DFT results

[r²SCAN+rVV10] Pb₂K₂TeSe₂ (C2/c, No. 15): volumetric mass density = 5.01 g/cc, cohesive energy = 3.14 eV atom⁻¹
[r²SCAN] AlLaSi₂ (P-3m1, No. 164): bulk modulus K = 79 GPa
[r²SCAN] IrMnCa₂O₆ (P2₁/c, No. 14): average volume per atom = 10.9 A^3/atom
[r²SCAN] GaZnLa (P6₃/mmc, No. 194): volumetric mass density = 6.46 g/cc, E_hull (compound itself excluded from the hull) = 23 meV per atom, cohesive energy = 3.35 eV atom⁻¹, density of states at the Fermi level = 0.37 per eV per atom
[r²SCAN] MnNaH₃ (Pm-3m, No. 221): average volume per atom = 9.8 A^3/atom
[r²SCAN+U] V₂NaF₆ (Pmn2₁, No. 31): net magnetization = 0.56 μB per atom
[r²SCAN+U] TaNi₂Lu₃O₉ (Cc, No. 9): formation energy per atom = -3.02 eV atom⁻¹
[r²SCAN+rVV10] KAg2AcTe4 (I4mm): bulk modulus K = 33 GPa